Crystal; Case; Functional; Δz of AlF at 58.6 fs [Å]; Δz of AlF at 70.55 fs [Å]; Δz of AlF at 83.02 fs [Å]; Δz of AlF at 95.68 fs [Å]
fluorinated (1-102) surface of α-Al2O3, with 8.2 terminal and 8.2 bridging F per nm²; recoil ejection of AlF from the surface, 15.79 eV recoil of AlF as a whole along the outward surface normal, with 3 Al-O and 2 Al-F bonds to the surface and Al 1.57 Å below the highest atom, 1.22 nm² cell, 0 K, single trajectory; r2SCAN molecular dynamics; 3.55; 4.07; 4.58; 5.08